Calculated properties

formula  system  functional  remark  ¹⁷⁷Hf Fermi contact hyperfine interaction [MHz]  ¹⁷⁷Hf dipolar HFC A$_{dip}$ (A∥ = A$_{iso}$ + 2A_dip) [MHz]
monoclinic hafnium oxide  tungsten on the hafnium site, charge 0, spin 1, about C1 symmetry, nucleus: Hf with 7 O at 2.04 to 2.25 Å, 3.41 Å from the atom with the most spin, mean of 2 alike  PBEsol on HSE06 geometries  hardly checked against measurements for such a metal; the isotropic part lacks core polarization  10.1  0.32